First-principles data

| crystal | system | method | remark | result |
|---|---|---|---|---|
| CH3C adlayer on the Mo(111) surface | 1.2 nm² of surface per periodic cell | RPBE//rev-vdW-DF2 | - | E_form per adsorbate (mean, 0.8 nm⁻², reference states CH4(g), H2(g)) 1.92 eV; E_form per adsorbate (mean, 1.7 nm⁻², reference states CH4(g), H2(g)) 1.78 eV; E_form per adsorbate (mean, 3.3 nm⁻², reference states CH4(g), H2(g)) 1.78 eV; E_form per adsorbate (mean, 4.2 nm⁻², reference states CH4(g), H2(g)) 1.80 eV; E_form per adsorbate (mean, 5.8 nm⁻², reference states CH4(g), H2(g)) 1.83 eV; E_form per adsorbate (mean, 6.7 nm⁻², reference states CH4(g), H2(g)) 2.02 eV |
| overlayer of atomic oxygen on the Sc/Si-terminated (010) surface of ScSi (lattice parameters c < a < b) | 1.16 nm² of surface per periodic cell | rev-vdW-DF2 | not checked against measurements; the surface itself rearranges; at best metastable in rev-vdW-DF2; the program warned about an electronic state; may be far too high, as forms that rebuild the surface were set aside | mean formation energy per adsorbate at 16.3 per nm², against O2(g) -4.13 eV |
| N* adlayer on C54-TiSi2(131) (Si/Ti termination, a < b < c) | 1.11 nm² of surface per periodic cell | RPBE//rev-vdW-DF2 | not checked against measurements; lies above a mixture of thinner and denser layers in rev-vdW-DF2 | mean formation energy per adsorbate at 5.4 per nm², against N2(g) -0.81 eV |
| an adlayer of atomic P on Ir(111) | 1.03 nm² cell | optB88-vdW//rev-vdW-DF2 | the surface itself rearranges; at best metastable in rev-vdW-DF2 | E_form per adsorbate (mean, 16.5 nm⁻², reference states PH3(g), H2(g)) -0.81 eV |
| NH2 adlayer on the Ru(10-15) surface | 1.35 nm² of surface per periodic cell | r2SCAN+rVV10//rev-vdW-DF2 | - | E_form per adsorbate (mean, 13.3 nm⁻², reference states NH3(g), H2(g)) -0.40 eV; E_form per adsorbate (mean, 14.8 nm⁻², reference states NH3(g), H2(g)) -0.24 eV |
| an adlayer of atomic N on Si-terminated CoSi2(111) | 1.12 nm² cell | r2SCAN+rVV10//rev-vdW-DF2 | not checked against measurements; the surface itself rearranges; lies above a mixture of thinner and denser layers in rev-vdW-DF2; may be far too high, as forms that rebuild the surface were set aside | mean formation energy per adsorbate at 9.9 per nm², against N2(g) -0.35 eV |
| an adlayer of CH on Si-terminated tetragonal MoSi2(112) | 1.24 nm² cell | RPBE//rev-vdW-DF2 | not checked against measurements | E_form per adsorbate (mean, 0.8 nm⁻², reference states CH4(g), H2(g)) 1.18 eV; E_form per adsorbate (mean, 3.2 nm⁻², reference states CH4(g), H2(g)) 1.32 eV; E_form per adsorbate (mean, 9.7 nm⁻², reference states CH4(g), H2(g)) 1.71 eV |